Simulation summary

formula	system	theory	remark	ΔEB(In 1s, initial state) with respect to the pristine-film In average [eV]	defect-induced initial-state shift in the In 1s binding energy of the same atom [eV]
amorphous InGaZnO4	In atom (bonded to 4 O; 3.58 Å from the defect) at an O vacancy holding one H (charge +1; as H on metal; the missing O was bonded to 1 In, 1 Ga and 2 Zn; nearest metals Zn at 2.1 Å, Ga at 2.1 Å, In at 2.1 Å, Zn at 2.3 Å and Zn at 3.3 Å)	r2SCAN	not checked against measurements; a learned potential made the glass; without the cell's charged background, about 0.2 eV higher per unit of positive charge; with the core hole its sign may differ	0.54	0.04
a-InGaZnO (In:Ga:Zn = 5:1:3)	In atom (bonded to 6 O; 3.95 Å from the defect) at an O vacancy holding two H (charge 0; as two H on metals; the missing O was bonded to 3 In and 1 Ga; nearest metals Ga at 1.9 Å, In at 2.3 Å, In at 2.3 Å, In at 2.4 Å and In at 3.5 Å)	r2SCAN	not checked against measurements; a learned potential made the glass; with the core hole its sign may differ	0.22	0.32
a-In-Ga-O (cation ratio In:Ga = 3:1)	In atom (bonded to 6 O; 3.36 Å from the defect) at interstitial H (charge -1; as H on metal; nearest metals In at 1.9 Å, In at 2.0 Å, Ga at 2.8 Å, Ga at 3.2 Å and In at 3.4 Å)	r2SCAN	not checked against measurements; a learned potential made the glass; usually not the lowest form at this charge; without the cell's charged background, about 0.2 eV higher per unit of positive charge; with the core hole its sign may differ	-0.12	-0.05